Calculated properties

compound & system & theory & remark & result \\
\hline
Ru(0001) with O adatoms occupying one in four hcp hollows in a (2×2) array & reaction RuCp2 → Ru(C5H5)* + C5H5* (dissociative adsorption), cell cross-section 1.01 nm² parallel to the surface & r2SCAN+rVV10 & this method missed its lab check on barriers; a higher saddle may lie on the way; the saddle covers only part of the step & activation barrier (from the adsorbed state) 0.81 eV; transition-state energy (relative to the separated reactants) -0.30 eV; reverse barrier 0.72 eV; overall barrier (largest rise from any state to a later one) 0.81 eV \\
hydroxylated m-HfO$_2$($\bar{1}$11) with 2.3 terminal and 2.3 bridging OH groups per nm² & reaction O-Hf(C5H5)(NMe2)2* + O3 → O-Hf(NMe2)2(C5H5O3)* (oxidant's insertion; following O-H* + HfCp(NMe2)3 → O-Hf(C5H5)(NMe2)2* + HNMe2; the grafted Hf is bonded to two O of the surface), cell cross-section 1.31 nm² parallel to the surface & r2SCAN+rVV10 & not checked against measurements; a barrierless path may exist; one determinant describes ozone poorly & activation barrier (from the adsorbed state) 0.26 eV; transition-state energy (relative to the separated reactants) -0.03 eV; reverse barrier 1.15 eV \\
amorphous Al$_2$O$_3$ with 7.2 OH/nm² & reaction O-H* + Si(nBu)(OH)3 → O-Si(nBu)(OH)2* + H2O (Si(nBu)(OH)3 = butyltrihydroxysilane), cell footprint 1.11 nm² & ωB97M-V//r2SCAN+rVV10 & r2SCAN+rVV10 missed its lab check on barriers; a lower path may exist; one patch of a glass that a learned potential made; the saddle covers only part of the step; the slab has a lower form & activation barrier (from the adsorbed state) 1.27 eV; transition-state energy (relative to the separated reactants) -0.75 eV \\
otherwise H-covered GaN(0001), with one Mg atom in the nearest like top site that isn't bonded to the site & reaction CH3* + H* → CH4(g) (recombinative desorption) at two neighbouring top atoms (Ga-CH3 and Ga-H), H on three top atoms in four, 1.05 nm² cell & r2SCAN+rVV10 & this method missed its lab check on barriers; a higher saddle may lie on the way; a lower path may exist; other bonds change too; the surface rearranged as it relaxed & activation barrier 2.47 eV; reverse barrier (from the adsorbed products) 2.85 eV \\
amorphous Si3N4 with 4.3 NH2 and 4.3 NH per nm², carrying the product of N-H* + Ru(C6H6)(chd) → N-Ru(C6H6)(chd·H)* & reaction Ru(C6H6)(chd·H)* + H2 → RuH(C6H6)(chd·H)* + H* (with that H on an atom that held the fragment), 1.16 nm² cell & optB88-vdW//r2SCAN+rVV10 & not checked against measurements; a lower path may exist; its edge-sharing tetrahedra may be unusually reactive; one patch of a glass that a learned potential made; the precursor's own reaction is doubtful; the slab has a lower form & activation barrier (from the adsorbed state) 0.51 eV; transition-state energy (relative to the separated reactants) 0.34 eV; largest barrier from a minimum on the path itself 0.81 eV \\
H-terminated Si(110) except at the reaction site & reaction Al(CH3)3(g) → Al(CH3)2* + CH3* (dissociative adsorption) at two bonded surface atoms (bare Si and bare Si), cell cross-section 1.25 nm² parallel to the surface & HSE06-D3(BJ)//r2SCAN+rVV10 with a CCSD(T) cluster correction & r2SCAN+rVV10 missed its lab check on barriers; a barrierless path may exist; the saddle may be that of another motion & activation barrier (from the adsorbed state) 0.02 eV; transition-state energy (relative to the separated reactants) -0.77 eV; reverse barrier 1.95 eV \\
bare alpha-MoO$_3$(010) & ligand transfer O* + BBr3 → O-BBr2* + Br*, which hands Br to a top Mo atom (originally bonded to 6 O), simulation cell with a 1.29 nm² cross-section parallel to the surface & r2SCAN+rVV10 & not checked against measurements; a higher saddle may lie on the way; its electronic state is in doubt; the slab may be too thin & activation barrier (from the adsorbed state) 0.46 eV; overall barrier (largest rise from any state to a later one) 0.46 eV \\
clean TiN(100) surface & reaction [C8H10N]* + Ru(EtCp)2 → EtCp* + [C8H10N]Ru(EtCp)* (Ru(EtCp)2 = bis(ethylcyclopentadienyl)ruthenium) at a full inhibitor layer of N,N-dimethylaniline (bound by PhNMe2 → C8H10N* + ½ H2; 2.2 per nm²), cell footprint 1.78 nm² & optB88-vdW//r2SCAN+rVV10 & not checked against measurements; from a constrained structure, not a true saddle; its electronic state is in doubt & activation barrier (from the adsorbed state) 6.98 eV \\
HfF$_4$(100) slab with one more HfF$_4$ unit & ligand transfer F* + AlCl(CH3)2 → CH3* + AlFCl(CH3), which hands CH3 to the added Hf atom (originally bonded to 6 F), simulation cell with a 1.52 nm² cross-section parallel to the surface & HSE06-D3(BJ)//r2SCAN+rVV10 & r2SCAN+rVV10 missed its lab check on barriers; a higher saddle may lie on the way; the barrier may be largely the molecule's release from another site & activation barrier (from the adsorbed state) 1.04 eV; transition-state energy (relative to the separated reactants) -0.76 eV; reverse barrier (from the adsorbed products) 0.39 eV; overall barrier (largest rise from any state to a later one, desorption included) 2.14 eV \\
hydroxylated β-Ga$_2$O$_3$(010) with 5.8 terminal and 5.8 bridging OH/nm² & reaction O-H* + GaEt3 → O-GaEt2* + C2H6 (first ligand exchange), cell cross-section 1.37 nm² parallel to the surface & rev-vdW-DF2//r2SCAN+rVV10 & r2SCAN+rVV10 missed its lab check on barriers; a lower path may exist & activation barrier (from the adsorbed state) 0.72 eV; transition-state energy (relative to the separated reactants) -0.33 eV; reverse barrier (from the adsorbed products) 1.38 eV; overall barrier (largest rise from any state to a later one, desorption included) 0.72 eV \\
clean (110) facet of W & reaction SiMe3(NHSiMe3) → C6H18NSi2* + H* (by C-H scission; SiMe3(NHSiMe3) = hexamethyldisilazane), cell footprint 1.13 nm² & rev-vdW-DF2//r2SCAN+rVV10 & r2SCAN+rVV10 missed its lab check on barriers & activation barrier (from the adsorbed state) 0.29 eV; transition-state energy (relative to the separated reactants) -0.45 eV \\
Si(110):H & reaction H* + H* → H2(g) (recombinative desorption) at two bonded surface atoms (Si-H and Ge-H), cell cross-section 1.25 nm² parallel to the surface & HSE06-D3(BJ)//r2SCAN+rVV10 with a ωB97M-V cluster correction & r2SCAN+rVV10 missed its lab check on barriers; a higher saddle may lie on the way; other bonds change too; the surface rearranged as it relaxed & activation barrier 2.63 eV; reverse barrier (from the adsorbed products) 0.79 eV \\